First-principles data

| Formula | Symmetry | Functional | V/N [Å^3/atom] |
|---|---|---|---|
| Ag2Li7N3 | No. 166 | PBE | 12 |